Computed values

At the DFT-PBEsol level, the point defect P_Si in beta-Si3N4 in P63/m, No. 176 (charge -1, P relaxed off the site, like an interstitial beside a vacancy) (remark: its small supercell probably lowers the symmetry) shows a distance from P to N (the nearest N among the neighbors of P and of its starting site) of 1.73 Å, a stretching force constant between P and N (the nearest N among the neighbors of P and of its starting site) of 13.4 eV/Å², a distance from P to N (the 2nd to 3rd nearest N among the neighbors of P and of its starting site) of 1.77 Å, a stretching force constant between P and N (the 2nd to 3rd nearest N among the neighbors of P and of its starting site) of 10.0 eV/Å², a distance from P to N (the 4th nearest N among the neighbors of P and of its starting site) of 3.22 Å and a stretching force constant between P and N (the 4th nearest N among the neighbors of P and of its starting site) of -0.7 eV/Å².

According to DFT (r2SCAN), the point defect P_In in w-InN (charge +2) has a distance from P to N (the 4 nearest N) of 1.71 Å and a stretching force constant between P and N (the 4 nearest N) of 10.1 eV/Å².

At the hybrid DFT (HSE06) level, the point defect P_Ga in wurtzite GaN (charge +2) shows a distance from P to N (the 4 nearest N) of 1.69 Å and a stretching force constant between P and N (the 4 nearest N) of 12.8 eV/Å².

At the hybrid DFT (HSE06) level, the point defect P_B in c-BN (neutral) (remark: from a small supercell, whose images affect the defect strongly) shows a distance from P to N (the nearest N) of 1.65 Å, a stretching force constant between P and N (the nearest N) of 24.8 eV/Å², a distance from P to N (the 2nd to 3rd nearest N) of 1.66 Å, a stretching force constant between P and N (the 2nd to 3rd nearest N) of 22.5 eV/Å², a distance from P to N (the 4th nearest N) of 1.82 Å and a stretching force constant between P and N (the 4th nearest N) of 4.2 eV/Å².

At the DFT-PBEsol level, P on Al's site in wurtzite AlN in P63mc (neutral) shows a distance from P to N (the 3 nearest N) of 1.79 Å, a stretching force constant between P and N (the 3 nearest N) of 9.4 eV/Å², a distance from P to N (the 4th nearest N) of 2.78 Å and a stretching force constant between P and N (the 4th nearest N) of 0.9 eV/Å².